Simulation summary

r²SCAN gives an O atom (neighbours Ga at 1.89 Å (which has 4 O), Zn at 2.01 Å (4 O), Zn at 2.11 Å (4 O), In at 2.17 Å (5 O); 2.4 Å from the defect) at an O vacancy holding one H (charge +1; as H on metal; the missing O was bonded to 2 In and 1 Zn; nearest metals In at 2.1 Å, In at 2.1 Å, Zn at 2.3 Å, Ga at 2.9 Å and Zn at 3.1 Å) in a-InGaZnO4 (remark: not checked against measurements; a learned potential made the glass; the structure isn't a minimum in HSE06; without the cell's charged background, about 0.2 eV higher per unit of positive charge; with the core hole its sign may differ) an initial-state O 1s binding-energy shift (relative to its element's mean in the defect-free film) of 0.81 eV and an initial-state O 1s binding-energy shift (relative to the same atom without the defect) of 0.79 eV.